DFT results

| Compound | Symmetry | System | Theory | Remark | Lowest optical-branch frequency at the BZ center (negative for an imaginary mode) [1/cm] |
|---|---|---|---|---|---|
| SnGe4SSe4 | C2/m | - | PET-OMAD-S (machine-learned potential) | - | -76.81 |
| BiGeInTe<sub>4</sub> | I-4m2 | - | PET-OMat-S (machine-learned potential) | - | -102.7 |
| Ag<sub>6</sub>LuY | R-3m | - | SevenNet-l3i5 (machine-learned potential) | - | 16.91 |
| ordered In<sub>0.5</sub>Ga<sub>0.5</sub>P | P3m1 | -3% (0001) biaxial strain | r²SCAN | - | 45.67 |
| Ge3C | P-3m1 | - | PBEsol | - | 50.08 |
| zinc telluride | P6<sub>4</sub>22 | +2.25% (0001) biaxial strain | PBE | - | 40.60 |
| wurtzite boron arsenide | - | - | PET-OMAD-S (machine-learned potential) | - | 115.5 |
| AlAu<sub>2</sub>Mn | Fm-3m | - | r²SCAN | - | 80.39 |
| CaPd<sub>2</sub>Si<sub>2</sub> | I4/mmm | at the lattice parameters of YPd<sub>2</sub>Si<sub>2</sub> | PET-OMAD-S (machine-learned potential) | - | 123.4 |
| thorium(IV) sulfide | Pnma | at the lattice parameters of ThSe<sub>2</sub> | PBEsol | - | 20.11 |
| arsenic(III) selenide | - | atomically thin sheet | PET-MAD-S 1.6 (machine-learned potential) | doubtful: it relaxed to a cell whose proportions differ from the given one's by over 8% | 22.73 |
| In7N2P3As2 | Cm | - | GFN1-xTB (tight binding) | - | 17.61 |
| MgCdHgSe3 | P3m1 | - | PBEsol | - | 23.46 |
| ZrSe2 | - | sheet | LDA | - | 114.1 |
| Sn4SSe2Te | Pmmm | - | LDA | - | -85.87 |
| Co<sub>6</sub>Ge<sub>3</sub>Si<sub>3</sub>Zr | P-6m2 | - | MACE-MPA-0 (machine-learned potential) | - | 21.45 |
| Al<sub>2</sub>LaO<sub>6</sub>Y | P-3m1 | - | SevenNet-l3i5 (machine-learned potential) | - | 98.78 |
| AuBr<sub>6</sub>InK<sub>2</sub> | Fm-3m | - | PET-OMAD-S (machine-learned potential) | - | -35.99 |
| tungstic oxide | Pm-3m | uniaxial strain ε = +1.6% along [001] | PBEsol | - | -347.5 |
| 1T-titanium diselenide | - | (0001) biaxial strain, ε<sub>∥</sub> = +2%, ε<sub>⊥</sub> = 0 | r2SCAN+D3(BJ) | - | 124.8 |
| rhombohedral LaGaO3 | R-3c | +1.5% biaxial strain in the (0001) plane, other dimensions held | PBEsol | - | 29.98 |
| nickel monoaluminide | P-6m2 | - | PBE | - | 214.4 |
| WS3 | Pm-3m | +3% biaxial strain in the (001) plane | PBEsol | doubtful | -84.61 |
| tantalum trialuminide | Cmmm | - | r²SCAN | - | 46.89 |